(101) surface of α-cristobalite SiO2 with Si-CH3 groups at a coverage of 4.9 nm⁻², F atom (in F2N; bonded to N; one of 2 alike) of reacted NF3 (split into CH3F2N (with CH3 from the slab, with no bond to the surface) and F (on Si)), coverage 0.61 per nm² | r2SCAN on r2SCAN+rVV10 geometries (remark: other products may be lower) | ground-state q_Bader(F): -0.36 e | Bader charge of F with the core hole (hole charge included): 0.18 e | screening electrons gained by the adsorbate with the core hole (Bader count, which overstates charge transfer): 0.27
fluorinated monoclinic HfO2(-111) surface (18.3 F/nm²), surface F atom (bonded to Hf; 0.5 Å below the adsorbate-free surface's top heavy atom) beside intact adsorbed hexafluoroacetylacetone (enol), coverage 0.76 per nm² | r2SCAN on r2SCAN+rVV10 geometries (remark: the surface is metastable, as it has a lower form; a bond of the surface opens) | ground-state q_Bader(F): -0.68 e | Bader charge of F with the core hole (hole charge included): 0.04 e